Simulation summary

With transition-state theory on HSE06-D3(BJ)//r2SCAN+rVV10, we obtain for the reaction H2O(g) → OH* + H* (dissociative adsorption) at neighbouring atoms of two dimers in one row (bare Si and bare Si) on otherwise H-covered Si(001)-2×1 (2.36 nm² cell) (remark: r2SCAN+rVV10 missed its lab check on barriers) a log10 of the number of barrier crossings per second per free site from the gas at 1 Torr, 1000 °C of 4.7.